Computed values

Y2Ni2Ga7Ge in I4mm; DFT (r2SCAN); magnetic moment: 0.00 μB per atom
TiF3 in C2/c; r2SCAN+U+rVV10; magnetic moment: 0.25 μB per atom
RhPdSb in P4/nmm; DFT (r2SCAN); magnetic moment: 0.00 μB per atom
CsB6 in Pm-3m; DFT (r2SCAN); magnetic moment: 0.00 μB per atom
MnGa4 in Im-3m; DFT (r2SCAN); magnetic moment: 0.00 μB per atom
Cs3PSe4 in Pnma; DFT (r2SCAN); magnetic moment: 0.00 μB per atom
Sr3P6O6N8 in P-3; DFT (r2SCAN); magnetic moment: 0.00 μB per atom
Pb3In4O12 in P-1; r2SCAN+rVV10; magnetic moment: 0.00 μB per atom